Calculated properties

- BaAl4O7 [Pmn21, No. 31], Ga replacing Al (Ga_Al) (site 2 of 2), with 12.5% gallium: HLE17 optical transition energy (median) 12.67 eV
- Na5LiBi2O8 [Cmmm]: HLE16 optical transition energy (median) 4.632 eV
- kesterite-type Cu2ZnGeS4: PBEsol optical transition energy (median) 4.330 eV
- Yb2O2S [P-3m1, No. 164]: M11 optical transition energy (median) 13.69 eV
- Al5InGa6O18 [P1, No. 1]: PBEsol optical transition energy (median) 10.02 eV, ΔE_mix vs. P61 InGaO3 and P61 AlGaO3 8.151 meV per atom
- ordered Sn0.5Ge1.5O3 [R3, No. 146]: r2SCANh optical transition energy (median) 8.564 eV
- ordered Sn0.4Ge0.6S0.2Te0.7Se0.1 [Pm, No. 6]: MVS optical transition energy (median) 1.854 eV
- Pb8Se3Te5 [P2/m]: HSE12 optical transition energy (median) 2.790 eV
- Ca3TeC3 [P-6m2, No. 187]: PBEsol optical transition energy (median) 4.351 eV
- CdH2F4 [Fddd, No. 70]: PBEsol optical transition energy (median) 13.41 eV
- ordered Hf0.5Zr0.5S2 [C2/c, No. 15]: HSE06+D3 optical transition energy (median) 6.092 eV
- pyrite-type SnO2 [Pa-3]: WC optical transition energy (median) 7.202 eV